* TaMn2Ga5 [I4/mmm]: r²SCAN bare Drude plasma energy 3.83 eV, lowest principal unscreened plasma frequency 3.40 eV, lowest plasmon energy 16.20 eV, solar absorptivity of the opaque material 44 %, luminous transmittance T$_{lum}$ for a 10 nm thin film 19 %, spectral width of the hyperbolic regime 0.00 eV
* SmRuAsO [P4/nmm]: r²SCAN bare Drude plasma energy 2.74 eV, lowest principal unscreened plasma frequency 0.36 eV, lowest plasmon energy 16.46 eV, solar absorptivity of the opaque material 61 %, luminous transmittance T$_{lum}$ for a 10 nm thin film 26 %, spectral width of the hyperbolic regime 0.32 eV